Simulation summary

Task: estimate the PBEsol+SOC result for La2FeGaC (P4/mmm).
Answer: net magnetization 0.11 μB per atom

Q: What does rev-vdW-DF2 give for WVSTe3 (P3m1) (at the lattice parameters of WMoSTe3)?
A: The net magnetization is 0.13 μB per atom.